First-principles data

[DFT (r2SCAN)] carbon in Fd-3m, Si substituting for C at the 30° Shockley partial, Burgers vector 1/6⟨112⟩, line along ⟨110⟩, glide plane (111), core structure: glide set, with its core atoms paired along the line, one defect per 10.1 Å of line: distance from Si to its nearest atom (at the core, charge 0) = 1.70 Å, Löwdin charge of Si (at the core, charge 0) = 1.22 e, distance of its best site from the core's centre (charge 0) = 1.8 Å, excess Voronoi volume of its best site in the clean core (charge 0) = 8.4 %